When a C atom (bonded to 3 H and N; one of 8 alike) of gaseous tetrakis(dimethylamido)tin (Sn(NMe2)4) (free molecule) is calculated with HSE06 ΔSCF on r2SCAN+rVV10 geometries, the C 1s BE (vs. E_vac, one-point calibration to experiment) is 290.98 eV and the C 1s core-level shift with respect to C bound to 4 H atoms in gaseous CH4 is 0.14 eV.
We ran PBEsol ΔSCF on r2SCAN+rVV10 geometries on a C atom (bonded to 2 H, O and C) of intact adsorbed SiMe3(OEt) on pristine Ru(0001) (adsorbate coverage of 0.99 per nm²) (remark: its lab check passed, but had no case like this; at best metastable, as a reacted form is lower) and found that its binding energy Eb of the carbon 1s level with respect to the Fermi energy after calibration to one experimental line is 286.15 eV.
We ran PBEsol ΔSCF on r2SCAN+rVV10 geometries on a C atom (bonded to 3 H and N; one of 2 alike) of intact adsorbed HNMe2 on bare RuAl(110) (coverage 1.00 per nm²) (remark: its lab check passed, but had no case like this) and found that its binding energy Eb of the carbon 1s level with respect to the Fermi energy after calibration to one experimental line is 285.74 eV.
When a C atom (bonded to H, 2 C and Mg, and to Hf of the surface) of intact adsorbed MgCp2 on HfO2(-111) (monoclinic, hydroxylated, 2.3 terminal OH nm⁻² + 2.3 bridging OH nm⁻²) (adsorbate coverage of 0.76 per nm²) is calculated with HSE06 ΔSCF on r2SCAN+rVV10 geometries (remark: its lab check passed, but had no case like this; partly dissociated, with a bond stretched by over 18%), the binding energy Eb of the carbon 1s level with respect to the vacuum level of the surface without adsorbates (calibrated to one measured line) is 288.51 eV.
We ran r2SCAN ΔSCF on r2SCAN+rVV10 geometries on a C atom (bonded to 3 H and C; 2.7 Å above the adsorbate-free surface's top heavy atom) of intact adsorbed Ru(EtCp)2 on Ir(111) with one fcc-bound O atom per four top-layer Ir atoms (2×2 periodicity) (adsorbate coverage of 0.98 per nm²) (remark: its lab check passed, but had no case like this; partly dissociated, with a bond stretched by over 18%; the hole is probably overscreened in this small cell) and found that its binding energy Eb of the carbon 1s level with respect to the Fermi energy after calibration to one experimental line is 284.58 eV.
We ran RPBE ΔSCF on r2SCAN+rVV10 geometries on a C atom (in C5H9N2, which has no bond to the surface; bonded to H and 2 N) of reacted 1,3-dimethylimidazol-2-ylidene (turned into C5H9N2 (with H from the slab, with no bond to the surface)) on fully oxygen-covered TiN(111), with the O adatoms extending the N sublattice and a third of them carrying H (adsorbate coverage of 1.08 per nm²) (remark: its lab check passed, but had no case like this; an idealized termination; other products may be lower; a charge-transfer final state, so the main line may lie higher) and found that its binding energy Eb of the carbon 1s level with respect to the Fermi energy after calibration to one experimental line is 286.79 eV.
We ran HSE06 ΔSCF on r2SCAN+rVV10 geometries on a C atom (bonded to 3 H and Al; C-Al 1.95 Å) of intact adsorbed AlMe3 on clean amorphous InGaZnO4 (adsorbate coverage of 0.86 per nm²) (remark: its lab check passed, but had no case like this; one small patch, and a learned potential made the glass; at best metastable, as a reacted form is lower) and found that its binding energy Eb of the carbon 1s level with respect to the vacuum level of the surface without adsorbates (calibrated to one measured line) is 289.00 eV.
When a C atom (bonded to 3 C and Y; one of 3 alike) of intact adsorbed Y(MeCp)3 on (101) surface of α-cristobalite SiO2 with a single-silanol density of 4.9 nm⁻² (adsorbate coverage of 0.61 per nm²) is calculated with HSE06 ΔSCF on r2SCAN+rVV10 geometries (remark: its lab check passed, but had no case like this), the binding energy Eb of the carbon 1s level with respect to the vacuum level of the surface without adsorbates (calibrated to one measured line) is 289.28 eV.